First-principles data

Crystal & Symmetry & Case & Functional & Work function [eV] \\
\hline
NbNiB & Cmcm & (001) slab, outermost layer NbNiB, subsurface NbNiB & r2SCAN & 4.23 \\
Sc6FeTe2 & P-62m & (10-10) surface, ending in Sc over Te & r2SCAN & 3.23 \\